## am-SiO2 with a surface OH concentration of 4.1 per nm², reacted benzaldehyde (inserted into a surface Si-O bond), coverage = 0.69/nm2
r2SCAN on r2SCAN+rVV10 geometries results
remark: one small patch, and a learned potential made the glass; the surface is metastable, as it has a lower form; other products may be lower
shift of the vacuum level by the adsorbate (relative to the adsorbate-free surface): -0.45 eV

## bare Si(100), with buckled dimers (p(2×2)), reacted SiH3Cl (split into SiH3 (on Si) and Cl (on Si)), coverage 0.85 per nm²
r2SCAN on r2SCAN+rVV10 geometries results
remark: other products may be lower
shift of the vacuum level by the adsorbate (relative to the adsorbate-free surface): 0.01 eV